Simulation summary

interfacial C at coincident Cu(111)/w-AlN(0001̄) (N-terminated), preferred site, area per solute 0.72 nm², surface cell ratio 13:9, relative rotation 13.9°, residual AlN strain -2.2% / -2.2% by r²SCAN (remark: an idealized interface, with no sites tried inside the AlN) -> shortest C-Cu distance from the solute 1.90 Å, Bader charge of the C solute -0.93 e, Voronoi volume of the C solute 7.8 Å³
interstitial C at the coincidence interface of Al-terminated θ-CuAl2(001) with two sheets of graphene, most stable site, one solute atom per 1.08 nm², matched at 3:20 surface cells, rotated by 15°, graphene strained by 3.5% and -0.4% by r2SCAN+rVV10 (remark: an idealized interface, with no sites tried inside the graphene) -> shortest C-Cu distance from the solute 1.99 Å, shortest C-Al distance from the solute 2.04 Å, Bader charge of the C solute -2.70 e, Hirshfeld magnetic moment of the C solute 0.00 μB, Voronoi volume of the C solute 11.3 Å³
carbon at the coincidence-lattice interface of copper (111) with the tantalum-terminated (0001) face of WC-type TaN, preferred site, area per solute 0.66 nm², surface cell ratio 4:3, relative rotation 30°, residual TaN strain -0.6% / -0.6% by r²SCAN (remark: an idealized interface, with no sites tried inside the TaN; the two sides sheared, so it depends on the coverage) -> shortest C-Cu distance from the solute 1.89 Å, shortest C-Ta distance from the solute 2.07 Å, Bader charge of the C solute -1.46 e, Voronoi volume of the C solute 8.8 Å³
C dopant at the fcc-Cu Σ17[001](410) STGB, most stable solute configuration, Γ = 1/0.79 atoms/nm² by r²SCAN -> shortest C-Cu distance from the solute 1.95 Å, Bader charge of the C solute -1.05 e, Voronoi volume of the C solute 7.7 Å³